(10-10)-oriented trigonal InAl5N6 surface [P31m], film 9.6 angstroms in thickness
functional: DFT-LDA
EA: 3.9 eV

(110)-oriented CdTe surface, film 11.4 angstroms in thickness
functional: PBE+D3(BJ)
EA: 3.8 eV
measured: CdTe (zinc blende, F-43m): electron affinity 4.28 eV (300 K)